Calculated properties

formula & case & method & remark & result \\
\hline
dissociation of adsorbed SiF3I into adsorbed SiF3 and adsorbed I on the Si-terminated (021) surface of C49-TiSi2 (indexed with a < c < b) & - & harmonic transition-state theory on RPBE//rev-vdW-DF2 & - & log10 of the site-normalized backward rate constant in s⁻¹ at unit coverages, 300 °C -1.2; base-10 logarithm of the reactive sticking coefficient at 300 °C -10.8 \\
SiFI2* → SiI2* + F* on the Si-terminated tetragonal WSi2(112) surface & - & harmonic transition-state theory on optB88-vdW//rev-vdW-DF2 & the same calculation in rev-vdW-DF2 missed its lab check on barriers; a pose with a barely broken bond is lower & log10 of the site-normalized backward rate constant in s⁻¹ at unit coverages, 300 °C 2.0 \\
reaction of adsorbed hfac with adsorbed CH3OH to give adsorbed Hhfac and adsorbed CH3O on Rh(111) & Hhfac: hexafluoroacetylacetone (enol), hfac: hexafluoroacetylacetonate & harmonic transition-state theory on r²SCAN+rVV10//rev-vdW-DF2 & the same calculation in rev-vdW-DF2 missed its lab check on barriers; no saddle was found on the path; the slab's lower magnetic state isn't used & log10 of the site-normalized backward rate constant in s⁻¹ at unit coverages, 300 °C 11.3 \\
H loss from cyclo[CH(CH2CH3)CH2CH2CH2CH2]* to the surface, giving cyclo[C(CH2CH3)CH2CH2CH2CH2]* + H*, on Ir(111) & - & harmonic transition-state theory on RPBE//rev-vdW-DF2 & further bonds break past the saddle & log10 of the site-normalized backward rate constant in s⁻¹ at unit coverages, 300 °C 11.2; base-10 logarithm of the reactive sticking coefficient at 300 °C -13.9 \\
the reaction MoO((CH3)3CN)* → MoO* + (CH3)3CN* on Mo(110) & - & harmonic transition-state theory on rev-vdW-DF2 & this method missed its lab check on barriers; no saddle, and the path may rise further & log10 of the site-normalized backward rate constant in s⁻¹ at unit coverages, 300 °C 10.7 \\
N(CH3)2* → CH3NCH2* + H* on the Sc/Si-terminated ScSi(010) surface (lattice constants c < a < b) & - & harmonic transition-state theory on rev-vdW-DF2 & this method missed its lab check on barriers; the program warned about an electronic state & log10 of the site-normalized backward rate constant in s⁻¹ at unit coverages, 300 °C 6.4 \\
SiBrI* → SiBr* + I* on the Si-terminated tetragonal MoSi2(112) surface & - & harmonic transition-state theory on rev-vdW-DF2 & this method missed its lab check on barriers; the surface itself rearranges & log10 of the site-normalized backward rate constant in s⁻¹ at unit coverages, 300 °C 9.0 \\
breakdown of RuH(PF2)(PF3) already adsorbed on ruthenium (0001) into RuH(PF3)* and PF2* & - & harmonic transition-state theory on optB88-vdW//rev-vdW-DF2 & the same calculation in rev-vdW-DF2 missed its lab check on barriers; a bond is so stretched that an adsorbate may be little more than its pieces; a ligand is bound by another atom than usual; the barrier may be too low, as DFT didn't follow the whole path; an earlier saddle may be higher & log10 of the site-normalized backward rate constant in s⁻¹ at unit coverages, 300 °C 6.2 \\
Al(iPr-amd)(C2H5)2* dissociation on Al/Co-terminated CoAl(110) (forming Al(C2H5)2* + iPr-amd*) & iPr-amd: N,N'-diisopropylacetamidinate & harmonic transition-state theory on RPBE//rev-vdW-DF2 & - & log10 of the site-normalized backward rate constant in s⁻¹ at unit coverages, 300 °C 9.6; base-10 logarithm of the reactive sticking coefficient at 300 °C -20.2 \\
reaction TaH(Cp)* → TaH* + (Cp)* on Si-terminated TaSi2(10-12) & - & harmonic transition-state theory on r²SCAN+rVV10//rev-vdW-DF2 & the same calculation in rev-vdW-DF2 missed its lab check on barriers; the surface itself rearranges & log10 of the site-normalized backward rate constant in s⁻¹ at unit coverages, 300 °C 6.8 \\
cyclo[CH2CH2CH2CHCH](a) → cyclo[CH2CH2CHCHCH](a) + H(a) step on an Al3Ta(110) slab with Al termination & - & harmonic transition-state theory on r²SCAN+rVV10//rev-vdW-DF2 & the same calculation in rev-vdW-DF2 missed its lab check on barriers; a lower minimum than the products' lies just after the saddle & log10 of the site-normalized backward rate constant in s⁻¹ at unit coverages, 300 °C 4.7 \\
the reaction Co(iPr-amd)2* → Co(CH3CH(CH2)NC(CH3)NCH(CH3)CH3)(iPr-amd)* + H* on Co/Si-terminated CoSi(100) & iPr-amd: N,N'-diisopropylacetamidinate & harmonic transition-state theory on r²SCAN+rVV10//rev-vdW-DF2 & the same calculation in rev-vdW-DF2 missed its lab check on barriers; the energy of spin polarization is rev-vdW-DF2's; may be bound too weakly, as this method favours another spin; the barrier may be too low, as DFT didn't follow the whole path; the slab's lower magnetic state isn't used & log10 of the site-normalized backward rate constant in s⁻¹ at unit coverages, 300 °C 6.2; base-10 logarithm of the reactive sticking coefficient at 300 °C 0.0 \\
elementary step AlHCl* → AlH* + Cl* at the Al/Rh-terminated (110) surface of RhAl & - & harmonic transition-state theory on r²SCAN+rVV10//rev-vdW-DF2 & the same calculation in rev-vdW-DF2 missed its lab check on barriers & log10 of the site-normalized backward rate constant in s⁻¹ at unit coverages, 300 °C 11.0 \\
reaction of surface-bound Si2H6 with one chlorine adatom to yield SiH3SiH2 and HCl, both adsorbed, on the Si-terminated (210) face of TiSi (b axis shortest, a axis longest) & - & harmonic transition-state theory on rev-vdW-DF2 & this method missed its lab check on barriers; the barrier may be too low, as DFT didn't follow the whole path; the barrier may be far too high, as the path may not begin at the reactant's lowest pose & log10 of the site-normalized backward rate constant in s⁻¹ at unit coverages, 300 °C 2.9 \\
Al(C2H5)3* + RuF5* → Al(C2H5)3F* + RuF4* step on the (100) surface of RuAl with Al termination & - & harmonic transition-state theory on RPBE//rev-vdW-DF2 & only an estimate, as no saddle converged; further bonds break past the saddle & log10 of the site-normalized backward rate constant in s⁻¹ at unit coverages, 300 °C -9.6 \\
reaction Al(CH3CH(CH2)CH3)2(Me-amd)* → Al(CH3CH(CH2)CH3)2* + Me-amd* on Al-terminated θ-CuAl2(001) & Me-amd: N,N'-dimethylacetamidinate & harmonic transition-state theory on RPBE//rev-vdW-DF2 & the path may rise further; only an estimate, as no saddle converged & log10 of the site-normalized backward rate constant in s⁻¹ at unit coverages, 300 °C -2.5; base-10 logarithm of the reactive sticking coefficient at 300 °C -19.6 \\
*SiHBr3 → *SiBr3 + *H on Mo3Si(110) (Si-terminated) & - & harmonic transition-state theory on RPBE//rev-vdW-DF2 & the barrier may be too low, as DFT didn't follow the whole path; it probably has a faster way to split & log10 of the site-normalized backward rate constant in s⁻¹ at unit coverages, 300 °C 1.3; base-10 logarithm of the reactive sticking coefficient at 300 °C -10.9 \\
the reaction SiOCH(CH2N(CH3)2)(CH3)* → dmap* + Si* on Ni-terminated δ-Ni2Si(100) (axes b < a < c) & dmap: 1-dimethylamino-2-propoxide & harmonic transition-state theory on optB88-vdW//rev-vdW-DF2 & the same calculation in rev-vdW-DF2 missed its lab check on barriers; the surface itself rearranges; the saddle has no imaginary mode on a rigid slab & log10 of the site-normalized backward rate constant in s⁻¹ at unit coverages, 300 °C 6.0 \\
elementary step C2H6* → C2H5* + H* at the Hf/N-terminated (100) surface of HfN & - & harmonic transition-state theory on RPBE//rev-vdW-DF2 & the program warned about an electronic state & log10 of the site-normalized backward rate constant in s⁻¹ at unit coverages, 300 °C -1.7; base-10 logarithm of the reactive sticking coefficient at 300 °C -16.4 \\
breakdown of Zn(C2H5)F already adsorbed on tungsten (110) into ZnF* and C2H5* & - & harmonic transition-state theory on optB88-vdW//rev-vdW-DF2 & the same calculation in rev-vdW-DF2 missed its lab check on barriers; no saddle, as the path falls straight to the products; further bonds break past the saddle & log10 of the site-normalized backward rate constant in s⁻¹ at unit coverages, 300 °C 8.4; base-10 logarithm of the reactive sticking coefficient at 300 °C 0.0 \\
elementary step CHC* → CH* + C* on Al3Sc(111) with mixed Al/Sc termination & - & harmonic transition-state theory on optB88-vdW//rev-vdW-DF2 & the same calculation in rev-vdW-DF2 missed its lab check on barriers; an adsorbed atom has sunk below the surface & log10 of the site-normalized backward rate constant in s⁻¹ at unit coverages, 300 °C 0.2 \\
the reaction C2H4* → CH2CH* + H* on Al-terminated γ-TiAl(110) & - & harmonic transition-state theory on RPBE//rev-vdW-DF2 & - & log10 of the site-normalized backward rate constant in s⁻¹ at unit coverages, 300 °C 3.1; base-10 logarithm of the reactive sticking coefficient at 300 °C -11.6 \\
the reaction SiHF2* → SiHF* + F* on Si-terminated NbSi2(10-12) & - & harmonic transition-state theory on RPBE//rev-vdW-DF2 & the surface itself rearranges & log10 of the site-normalized backward rate constant in s⁻¹ at unit coverages, 300 °C 8.9 \\